Simulation summary

cubic Laves phase Pt₂Pu, neutral Pt on the Pu site (Pt_Pu), 24-atom simulation cell
functional: r2SCAN meta-GGA
electronic density of states near the Fermi level (within about 0.4 eV): 1.254 states/eV per atom
spin polarisation in the vicinity of the Fermi level: 62.20 %
cell spin magnetic moment: 36.51 μB
maximum local spin moment: 5.226 μB

C11b Cr2Al (I4/mmm), Au substituting for Cr, 1 in 18
functional: HSE06 hybrid DFT
electronic density of states near the Fermi level (within about 0.4 eV): 0.414 states/eV per atom

D03 Fe₃Ga (Fm-3m, #225), substitutional Al impurity at the Ga site (Al_Ga), 1 of 8 replaced
functional: r2SCAN meta-GGA
electronic density of states near the Fermi level (within about 0.4 eV): 0.742 states/eV per atom
spin polarisation in the vicinity of the Fermi level: -54.91 %
cell spin magnetic moment: 60.9 μB
maximum local spin moment: 2.708 μB

MgYZn₄ (P6/mmm, #191), substitutional Sn impurity at the Mg site (Sn_Mg), 1 of 6 replaced
functional: HSE06 hybrid DFT
remark: doubtful: it relaxed to a cell whose proportions differ from the given one's by over 8%
electronic density of states near the Fermi level (within about 0.4 eV): 0.350 states/eV per atom

Ga₅NSr₆ (R-3c, #167)
functional: BEEF-vdW
electronic density of states near the Fermi level (within about 0.4 eV): 0.425 states/eV per atom

CaO₆Pb₂Ru (P2₁/c, #14), neutral O vacancy defect (Vac_O) (site 1 of 3), 40-atom simulation cell
functional: HSE06 hybrid DFT
electronic density of states near the Fermi level (within about 0.4 eV): 0.119 states/eV per atom
spin polarisation in the vicinity of the Fermi level: 92.41 %
cell spin magnetic moment: 10 μB
maximum local spin moment: 1.677 μB

C₈Hf₇Sr (Fmmm, #69), pair in the close arrangement
functional: MS1
electronic density of states near the Fermi level (within about 0.4 eV): 0.291 states/eV per atom

C₃TaVW (P3m1, #156), substitutional Sn impurity at the vanadium site (Sn_V), 1 of 4 replaced
functional: r2SCAN-L
electronic density of states near the Fermi level (within about 0.4 eV): 0.465 states/eV per atom

CoFeNi₅Pt (Immm, #71)
functional: rVV10
electronic density of states near the Fermi level (within about 0.4 eV): 1.219 states/eV per atom
spin polarisation in the vicinity of the Fermi level: -65.34 %
maximum local spin moment: 2.851 μB

Ba2Ag4SnGe3 (P-4m2), neutral Sn vacancy, 40-atom cell
functional: HSE06 hybrid DFT
electronic density of states near the Fermi level (within about 0.4 eV): 0.440 states/eV per atom

CuGaLaMg (F-43m, #216), substitutional Cd impurity at the Mg site (Cd_Mg), 1 of 8 replaced
functional: DFT (PBEsol)
electronic density of states near the Fermi level (within about 0.4 eV): 0.435 states/eV per atom

TaVSi2As2 (P4mm), neutral Si vacancy, 24-atom cell
functional: HSE06 hybrid DFT
electronic density of states near the Fermi level (within about 0.4 eV): 0.271 states/eV per atom

nine-layer rhombohedral BaO₃Ru, substitutional Se impurity at the O site (Se_O) (site 1 of 2), 1 of 18 replaced
functional: r2SCAN meta-GGA
electronic density of states near the Fermi level (within about 0.4 eV): 0.581 states/eV per atom

B₂V₂Zr (I4/mmm, #139), substitutional Ta impurity at the vanadium site (Ta_V), 1 of 10 replaced
functional: DFT (PBEsol)
electronic density of states near the Fermi level (within about 0.4 eV): 0.509 states/eV per atom

Ge₂LaMgRu₂ (P4mm, #99), substitutional Ag impurity at the Ru site (Ag_Ru), 1 of 8 replaced
functional: HSEsol
electronic density of states near the Fermi level (within about 0.4 eV): 0.356 states/eV per atom

P₃SSc₈Te₃ (R-3m, #166), neutral P vacancy defect (Vac_P), 30-atom simulation cell
functional: HSE06 hybrid DFT
electronic density of states near the Fermi level (within about 0.4 eV): 0.406 states/eV per atom

Fe₄MnSc (F-43m, #216), neutral Sc on the Fe site (Sc_Fe), 24-atom simulation cell
functional: DFT (PBEsol)
electronic density of states near the Fermi level (within about 0.4 eV): 1.091 states/eV per atom
spin polarisation in the vicinity of the Fermi level: 24.29 %
cell spin magnetic moment: 33.41 μB
maximum local spin moment: 3.169 μB

Ir₂PdZr (P4/mmm, #123), neutral Pd on the Zr site (Pd_Zr), 32-atom simulation cell
functional: DFT (PBEsol)
electronic density of states near the Fermi level (within about 0.4 eV): 0.842 states/eV per atom

AuCu₆Sn (P-6m2, #187)
functional: r2SCAN meta-GGA
electronic density of states near the Fermi level (within about 0.4 eV): 0.294 states/eV per atom

CoFeRh₄ (Pmmm, #47), neutral Rh vacancy defect (Vac_Rh) (next to 4 Co and 8 Rh), 48-atom simulation cell
functional: DFT (PBEsol)
remark: doubtful
electronic density of states near the Fermi level (within about 0.4 eV): 1.345 states/eV per atom
spin polarisation in the vicinity of the Fermi level: -2.74 %
cell spin magnetic moment: 14.92 μB
maximum local spin moment: 2.492 μB

D022 VAl3 (I4/mmm), Gd substituting for V, 1 in 9
functional: DFT (PBEsol)
electronic density of states near the Fermi level (within about 0.4 eV): 0.345 states/eV per atom
spin polarisation in the vicinity of the Fermi level: -3.96 %

Nb₃Ta₄V (P4/mmm, #123), substitutional Pb impurity at the Nb site (Pb_Nb) (14-fold site), 1 of 12 replaced
functional: r2SCAN-L
electronic density of states near the Fermi level (within about 0.4 eV): 1.261 states/eV per atom

GePd₄Pt₂Si₂ (P1, #1), neutral Si vacancy defect (Vac_Si) (site 2 of 2), 27-atom simulation cell
functional: DFT (PBEsol)
electronic density of states near the Fermi level (within about 0.4 eV): 0.376 states/eV per atom

La₅MgSc₂ (I4mm, #107), substitutional In impurity at the Mg site (In_Mg), 1 of 4 replaced
functional: DFT (PBEsol)
electronic density of states near the Fermi level (within about 0.4 eV): 1.359 states/eV per atom